- non-crystalline Al2O3 carrying 7.2 OH per nm² of surface, C atom (bonded to 2 H, C and S) of intact adsorbed EtSH, coverage 0.90 per nm²: r²SCAN ΔSCF on r²SCAN+rVV10 geometries (remark: not checked against measurements; one small patch, and a learned potential made the glass; the surface is metastable, as it has a lower form) core-level C 1s binding-energy shift (relative to C bonded to 2 H, C and S in gaseous EtSH) -0.27 eV, initial-state part of the C 1s shift (relative to C bonded to 2 H, C and S in gaseous EtSH) 0.72 eV, final-state (screening) part of the C 1s shift (relative to C bonded to 2 H, C and S in gaseous EtSH) -0.99 eV
- non-crystalline InGaZnO4 carrying 6.9 OH per nm² of surface, C atom (bonded to 2 H, C and Ga; one of 3 alike) of intact adsorbed GaEt3, coverage 0.86 per nm²: PBEsol ΔSCF on r²SCAN+rVV10 geometries (remark: not checked against measurements; one small patch, and a learned potential made the glass; the surface is metastable, as it has a lower form) core-level C 1s binding-energy shift (relative to C bonded to 2 H, C and Ga in gaseous GaEt3) -1.40 eV
- 1 ML H(fcc)/Ru(0001), C atom (bonded to 2 H, N and C) of intact adsorbed BuNH2, coverage 0.99 per nm²: r²SCAN ΔSCF on r²SCAN+rVV10 geometries (remark: not checked against measurements; the hole is probably overscreened in this small cell) core-level C 1s binding-energy shift (relative to C bonded to 2 H, N and C in gaseous BuNH2, after adding the adsorbate-free surface's work function) -0.41 eV, final-state (screening) part of the C 1s shift (relative to C bonded to 2 H, N and C in gaseous BuNH2, after adding the adsorbate-free surface's work function) -1.95 eV
- amorphous SiO2 with 4.1 OH per nm², C atom (in a molecule with no bond to the surface; bonded to 3 H and N; one of 2 alike) of intact adsorbed HNMe2, coverage 0.69 per nm²: PBEsol ΔSCF on r²SCAN+rVV10 geometries (remark: not checked against measurements; one small patch, and a learned potential made the glass; the surface is metastable, as it has a lower form; at best metastable, as a reacted form is lower) core-level C 1s binding-energy shift (relative to C bonded to 3 H and N in gaseous HNMe2) -0.01 eV
- H-covered Si(100)-p(2×1) with all dimers doubly occupied (one H per dimer Si), C atom (in C5H5Mg; bonded to H, 2 C and Mg; one of 5 alike) of the adsorbed product of the step Si-H* + MgCp2 → Si-Mg(C5H5)* + CpH, coverage 0.85 per nm²: HSE06 ΔSCF on r²SCAN+rVV10 geometries (remark: not checked against measurements; the product may have lower forms) ΔEB(C 1s) relative to C bound to H, 2 C and Mg in the free Mg(C5H5)2 molecule -0.44 eV
- bare monoclinic HfO2(-111), C atom (in C4H12NSi; bonded to 3 H and N; one of 2 alike) of reacted SiMe2(NMe2)2 (split into C4H12NSi (on Hf and O) and C2H6N (on Hf)), coverage 0.76 per nm²: PBEsol ΔSCF on r²SCAN+rVV10 geometries (remark: not checked against measurements; other products may be lower) ΔBE(C 1s) relative to C bonded to 3 H and 1 N in Me2Si(NMe2)2(g) 0.25 eV
- adsorbate-free Mo (110) facet, C atom (in C8H10O2Ru; bonded to 3 H and C; one of 2 alike) of reacted tricarbonyl(2,3-dimethylbutadiene)ruthenium (split into C8H10O2Ru (on Mo) and CO (on Mo)), coverage 0.89 per nm²: PBEsol ΔSCF on r²SCAN+rVV10 geometries (remark: not checked against measurements; other products may be lower; the hole is probably overscreened in this small cell; a charge-transfer final state, so the main line may lie higher) core-level C 1s binding-energy shift (relative to C bonded to 3 H and C in gaseous Ru(dmbd)(CO)3, after adding the adsorbate-free surface's work function) -1.16 eV
- 4H-SiC(0001) surface with one OH bonded to each topmost Si atom, C atom (in C8H26N4Zr; bonded to 3 H and N; one of 8 alike) of reacted Zr(NMe2)4 (turned into C8H26N4Zr (with H2 from the slab, on O)), coverage 1.02 per nm²: r²SCAN ΔSCF on r²SCAN+rVV10 geometries (remark: not checked against measurements; an idealized termination; other products may be lower) C 1s CLS (reference: C coordinated to 3 H and 1 N in a free Zr(NMe2)4 molecule) -0.61 eV, ΔEB(C 1s), initial-state part (vs. C bound to 3 H and N in gas-phase Zr(NMe2)4) 0.41 eV, final-state (screening) part of the C 1s shift (relative to C bonded to 3 H and N in gaseous Zr(NMe2)4) -1.02 eV
- SiO2 on the polar faces of 4H-SiC, C atom (bonded to 4 Si at 1.85 to 1.90 Å; 3.2 Å from the defect's centre; 1.4 Å into the 4H-SiC from the interface at the Si face (0001) of 4H-SiC) at Si on C's site (charge 0; 1.1 Å into the 4H-SiC from the interface at the Si face (0001) of 4H-SiC) in a stack: PBEsol ΔSCF on HSE06 geometries (remark: atoms' shifts narrowly missed their lab check; one small model of the interface) ΔBE(C 1s) vs. the interior average of defect-free 4H-SiC -0.08 eV, initial-state contribution to the C 1s core-level shift relative to the mean line position inside defect-free 4H-SiC -0.19 eV, C 1s final-state shift with respect to the mean line in the interior of pristine 4H-SiC 0.11 eV
- β-Si3N4(0001) surface with 6.0 NH2 and 6.0 NH groups per nm², C atom (in C5MoO5; bonded to O and Mo; C-O 1.15 Å, C-Mo 1.97 Å) of the adsorbed product of the step Mo(CO)6 → Mo(CO)5* + CO, coverage 0.67 per nm²: PBEsol ΔSCF on r²SCAN+rVV10 geometries (remark: not checked against measurements; the product may have lower forms) core-level C 1s binding-energy shift (relative to C bonded to O and Mo in gaseous hexacarbonylmolybdenum) -3.00 eV